Simulation summary

1. hafnium germanate in P-421m, no. 113, Sb dopant on a Ge site (SbGe), 1 of 4 replaced: HSE06 substitution energy 2.29 eV
2. GaB5P6 in P1, no. 1, Hg dopant on a B site (HgB) (site 3 of 5), 1 of 10 replaced: LDA (remark: doubtful: it includes the strain energy of another functional's geometry) substitution energy 3.16 eV
3. BeZnSi2P4 in I-4, Ga substituting for Zn, 1 in 4: MACE-MPA-0 (machine-learned potential) substitution energy 0.14 eV
4. AuCoS2 in P2/c, no. 13, Pb dopant on an Au site (PbAu), 1 of 8 replaced: PET-MAD-S 1.6+D3(BJ) (machine-learned potential) substitution energy -0.20 eV